Computed values

Compound; Space group; Case; Theory; Remark; Surface energy σ [J/m²]
(100)-oriented Ru2CaC2 surface; I4/mmm; 7.5 Å thick film; HSE; doubtful: it includes the strain energy of another functional's geometry; 1.4